compound & symmetry & system & functional & remark & result \\
\hline
Cd2SiAs4 & I-4 & (211) surface & DFT (r2SCAN) & perhaps lowered by a distortion & surface energy 0.19 J/m² \\
rhombohedral TiGeCl6 (11-23) surface & R3 & - & r2SCAN+rVV10 & - & surface energy 0.21 J/m² \\
orthorhombic Pd2B (101) surface & Pnnm & - & DFT (r2SCAN) & - & surface energy 1.67 J/m² \\
LiBiSe2 & P41212 & - & hybrid DFT (HSE06) & - & calculated least direct gap 0.92 eV \\
CsDyBi2Se5 & Pnma & temperature: 300 & Boltzmann equation in r2SCAN+rVV10 & - & mean width of the phonons, as a share of their frequency, in r2SCAN with dispersion forces at 300 K 2.9 %; share of the lattice thermal conductivity that is tunnelling between modes in r2SCAN with dispersion forces at 300 K 19 % \\
half-Heusler HfIrSb & F-43m & (111) surface & DFT (r2SCAN) & may be polar & surface energy 1.83 J/m² \\
Y2InH & P4/nmm & - & DFT (r2SCAN) & - & shear modulus 34 GPa; Young's modulus 86 GPa \\
cubic MnNi6Cu & Fm-3m & - & DFT (r2SCAN) & - & largest atomic moment 3.49 μB; magnetisation 0.96 T; size of the spin polarisation at Fermi level 65 %; lead of parallel spins over the best other order 17 meV per magnetic atom \\
Bi3As5O12 & P1 & - & r2SCAN+D4 & - & density 6.42 g/cm³; energy above competing phases 10 meV/atom \\
monoclinic Zr2CuGa3 & Cm & - & DFT (r2SCAN) & - & formation energy -0.60 eV per atom \\
trigonal Rb2Sc(HPO3)2Cl & P-3m1 & - & DFT (r2SCAN) & - & electronic permittivity 2.58; lowest optical vibration at Γ -88 cm⁻¹; highest vibration at Γ, with the longitudinal shift 2368 cm⁻¹ \\
tetragonal MgTlAlGeAs4 & I-4 & - & hybrid DFT (HSE06) & - & calculated band gap 1.11 eV \\
trigonal Cu2FeAlO4 & P-3m1 & - & r2SCAN+U & - & volume 10.7 Å³ per atom \\
ZrCdTl6 & P4/mmm & (001) surface & DFT (r2SCAN) & - & surface energy 0.33 J/m² \\
tetragonal GeP & I4mm & - & DFT (r2SCAN) & - & root-mean-square Fermi velocity 15.11 10⁵ m/s; plasma frequency along a 9.81 eV; plasma frequency along b 9.81 eV; plasma frequency along c 3.11 eV \\
Ba2ZnP2 & Ibam & - & DFT (r2SCAN) & - & formation energy -1.11 eV per atom \\